First-principles data

4H-SiC [P63mc], S on C's site, 4H polytype, charge +1, spin 1/2, on the hexagonal site of C, about Cs symmetry, nucleus: C with 4 Si at 1.88 to 1.89 Å, 3.56 Å from the atom with the most spin, mean of 2 alike
functional: HSE06 hybrid DFT
smallest-magnitude principal value of the ¹³C hyperfine tensor: 23.4 MHz
intermediate-magnitude principal value of the ¹³C hyperfine tensor: 23.5 MHz
¹³C hyperfine principal value A_zz (largest in magnitude): 24.0 MHz
core contribution to A_iso(¹³C): 0.74 MHz